Q: What does DFT-PBEsol give for cubic Fe₄ReV [#216] ((001) plane strained biaxially by -1%)?
A: The calculated band gap is 0.0 eV.

Task: estimate the DFT (LDA) result for tetragonal InCs₂Cl₅ [#123].
Answer: calculated band gap 2.8 eV

Task: estimate the hybrid DFT (HSE06) result for tetragonal Bi₄Pt₄Zr₂Hf [#121] ([100]–[001] shear strain: +1.12%).
Answer: calculated band gap 0.6 eV

Task: estimate the hybrid DFT (HSE06) result for tetragonal Ag₃Nb [#129] (uniaxial strain ε = -1.5% along [001]).
Answer: calculated band gap 0.0 eV

Task: estimate the rVV10 result for C4H6N4O4 [R-3] (at 6 GPa).
Answer: calculated band gap 2.5 eV

Q: What does DFT (LDA) give for LiNaPb2Cl6 [R3]?
A: The calculated band gap is 3.7 eV.

Q: What does HSE12s give for rhombohedral Au₂PSe [#166]?
A: The calculated band gap is 0.0 eV.

Task: estimate the PBE0 result for orthorhombic ZnTe [#62] (pressurized to 2 GPa).
Answer: calculated band gap 2.5 eV
In the lab, ZnTe (phase not stated) at ambient pressure shows a band gap of 2.26 eV (300 K, direct; zincblende and wurtzite not distinguished).

Task: estimate the DFT (r2SCAN) result for monoclinic CuPt₃Co₃ [#8].
Answer: calculated band gap 0.0 eV

Q: What does GAM give for rhombohedral CrP₂Se₆ [#146] ((0001) plane strained biaxially by -1.5%)?
A: The calculated band gap is 0.0 eV.

Q: What does vdW-DF give for trigonal Sn₃S₂Se₂Te₂ [#156]?
A: The calculated band gap is 0.0 eV.

Task: estimate the GW (G0W0@HSE06) result for tetragonal Zr₂N₂O [#139] ((100) plane strained biaxially by +1%).
Answer: calculated band gap 3.2 eV

Task: estimate the DFT-PBEsol result for tetragonal Al₈Ru₂Ni₃Rh₃ [#99].
Answer: calculated band gap 0.0 eV

Q: What does DFT-PBEsol give for BaBi2S4 [Cmcm]?
A: The calculated band gap is 0.9 eV.

Q: What does DFT (LDA) give for orthorhombic Br₃F [#36]?
A: The calculated band gap is 1.6 eV.

Task: estimate the DD-PBE0 result for NaMg2AlSe4 [I-42m].
Answer: calculated band gap 3.9 eV

Q: What does DFT (r2SCAN) give for tetragonal InCuPb₂O₃S [#129]?
A: The calculated band gap is 0.4 eV.

Task: estimate the rSCAN result for orthorhombic ordered Mg₀.₅Hg₀.₅Te [#31] (uniaxial strain ε = -1.5% along [010]).
Answer: calculated band gap 0.9 eV

Q: What does SCAN+rVV10 give for trigonal In₂Al₆As₇Bi [#156]?
A: The calculated band gap is 0.0 eV.

Q: What does sX-LDA give for triclinic C₅₂H₄₆S₄ [#2]?
A: The calculated band gap is 2.3 eV.

Task: estimate the DFT (r2SCAN) result for orthorhombic Zr₂Te [#63] ((010) plane strained biaxially by +1.5%).
Answer: calculated band gap 0.0 eV

Task: estimate the GW (G0W0@r²SCAN) result for monoclinic GaFeI₆ [#8] (pressurized to 0.5 GPa).
Answer: calculated band gap 2.9 eV

Q: What does hybrid DFT (HSE06) give for In3Al4AsSb6 [R3m]?
A: The calculated band gap is 0.4 eV.

Task: estimate the hybrid DFT (HSE06) result for monoclinic Ag₂Sb₂MnS₆ [#12].
Answer: calculated band gap 0.0 eV